Calculated properties

r2SCAN+rVV10 predicts that ordered W0.75Mo0.25S2 (P-6m2, hexagonal) has an average volume per atom of 18 A^3/atom.
r2SCAN+rVV10 predicts that Li2TeO4 (P21/c, monoclinic) has an electron density-of-states effective mass of 0.70 m0, a hole DOS mass of 2.40 m0, a minimum energy separation to the next conduction band for states near the CBM of 3.31 eV, a m*_e along the lightest axis of 0.65 m0, a m*_e along the heaviest axis of 0.80 m0 and an abs(E_c↑ − E_c↓) of 0.00 eV.
r2SCAN predicts that a (021)-oriented Ta4PtZn2 surface (Cmmm, orthorhombic) has a surface formation energy of 2.4 J/m².
PBEsol predicts that mullite-type Bi2Al4O9 has a heat of formation of -2.5 eV per atom.
r2SCAN gives Ni8Cu (Immm, orthorhombic) (elements: metals) an E_form of the lowest-energy stoichiometric antisite pair of -0.03 eV.
r2SCAN predicts that Zr2GeSeS4 (P21/m) has a magnetic moment per atom of 0.0 μB per atom.
HSE06 predicts that Y2Bi12HfRuO24 (R-3) has a theoretical band gap including spin-orbit coupling of 1.91 eV.
r2SCAN+rVV10 predicts that a (001)-oriented RbHTe2O6F2 surface (P1, triclinic) has a surface formation energy of 0.3 J/m².
r2SCAN+rVV10 gives scheelite-type PbMoO4 a D_calc of 6.92 g/cm^3, an energy relative to competing phases of -95 meV/atom and a cohesive energy E_c of 5.42 eV per atom. Measurements on it find a density of 6950 kg/m³, or 6.95 g/cm³ (scheelite, 298 K).
r2SCAN gives FeRuRhGe (F-43m) a D_calc of 10.31 g/cm^3, an energy relative to competing phases of 2 meV/atom, a cohesive energy E_c of 5.39 eV per atom and an electronic density of states at the Fermi level N(E_F) of 0.49 per eV per atom.
r2SCAN gives BaCa2(O2)3 (P-1) a heat of formation of -2.1 eV per atom.
r2SCAN+rVV10 gives Rb3Al11O18 (P21/m) a bulk modulus K of 104 GPa.
r2SCAN gives HfNb2C3 (Immm, orthorhombic) a D_calc of 9.54 g/cm^3, an energy relative to competing phases of 3 meV/atom, a cohesive energy E_c of 7.81 eV per atom and an electronic density of states at the Fermi level N(E_F) of 0.29 per eV per atom.
r2SCAN gives KTi3Mo10S26 (P-6, hexagonal) an average volume per atom of 25 A^3/atom.
r2SCAN gives LiBTeO5 (P21/c, monoclinic) a D_calc of 4.82 g/cm^3, an energy relative to competing phases of -2 meV/atom and a cohesive energy E_c of 4.80 eV per atom.
HSE06 gives Nd2Pd2O7 (Fd-3m, cubic) (remark: 4f levels left out) a theoretical minimum direct energy gap of 2.69 eV and a theoretical band gap including spin-orbit coupling of 2.20 eV.
r2SCAN+U predicts that the (11-1) surface of AlWO4 (C2/m) has a surface formation energy of 1.6 J/m².
r2SCAN gives a hydrogen interstitial defect (H(i)) in Os2Al2Si (I4mm, tetragonal) an effective volume of one added hydrogen atom of 4.7 Å³ and a H-induced change in net cell magnetic moment (one atom added) of 0.00 μB.
r2SCAN predicts that OsSeS (Pca21, orthorhombic) has a magnetic moment per atom of 0.0 μB per atom.
r2SCAN+D4 predicts that 1T-TiSe2 has a G of 23 GPa and a tensile modulus of 56 GPa.
r2SCAN gives BaHf6Ta2Sb4S24 (P1, triclinic) a dominant facet family's share of the equilibrium crystal shape (ECS) area of 56 %.
r2SCAN gives MnTi2N3 (Cm, monoclinic) a D_calc of 5.29 g/cm^3, an energy relative to competing phases of 56 meV/atom, a cohesive energy E_c of 5.94 eV per atom and an electronic density of states at the Fermi level N(E_F) of 0.39 per eV per atom.
HSE06 predicts that Cs11Sb3O13 (P-1, triclinic) has a theoretical electronic band gap of 2.3 eV.
r2SCAN+rVV10 predicts that K3YIr2Te6 (C2/m, monoclinic) has a heat of formation of -0.9 eV per atom.